Simulation summary

TiMo2SiN2 (P4mm); r2SCAN meta-GGA; a 2.850 Å; c-axis lattice parameter 8.919 Å; ρ 6.782 g cm⁻³; mean nearest-neighbour distance 2.221 Å